First-principles data

Formula & Symmetry & Functional & Result & measured \\
\hline
AuO & No. 60 & DFT (r2SCAN) & D$_{calc}$ 11.94 g cm⁻³; energy relative to competing phases 13 meV atom⁻¹; cohesive energy 3.24 eV/atom & - \\
Rb$_{4}$Pt$_{3}$S$_{5}$ & No. 148 & DFT (r2SCAN) & D$_{calc}$ 5.33 g cm⁻³; energy relative to competing phases 45 meV atom⁻¹; cohesive energy 3.86 eV/atom & - \\
Y3Ni3InSb2 & Imm2 & DFT (r2SCAN) & D$_{calc}$ 6.86 g cm⁻³; energy relative to competing phases 84 meV atom⁻¹; cohesive energy 4.52 eV/atom; DOS at the Fermi level 0.88 per eV per atom & - \\
TlGaO$_{2}$ & No. 46 & r²SCAN+rVV10 & D$_{calc}$ 8.21 g cm⁻³; energy relative to competing phases -9 meV atom⁻¹; cohesive energy 4.34 eV/atom & - \\
CoRuGa$_{2}$ & No. 225 & DFT (r2SCAN) & D$_{calc}$ 9.80 g cm⁻³; energy relative to competing phases 61 meV atom⁻¹; cohesive energy 4.44 eV/atom; DOS at the Fermi level 0.26 per eV per atom & - \\
Nb$_{2}$In$_{11}$S$_{4}$ & No. 164 & DFT (r2SCAN) & D$_{calc}$ 6.40 g cm⁻³; energy relative to competing phases 35 meV atom⁻¹; cohesive energy 3.46 eV/atom; DOS at the Fermi level 0.43 per eV per atom & - \\
ThGe & No. 63 & DFT (r2SCAN) & D$_{calc}$ 9.70 g cm⁻³; cohesive energy 5.71 eV/atom; DOS at the Fermi level 0.395 per eV per atom & ThGe (NaCl type, Fm-3m): density 9.15 g/cm³ (pycnometry) \\
V$_{3}$WS$_{6}$ & No. 182 & r²SCAN+rVV10 & D$_{calc}$ 5.35 g cm⁻³; energy relative to competing phases 97 meV atom⁻¹; cohesive energy 5.27 eV/atom & - \\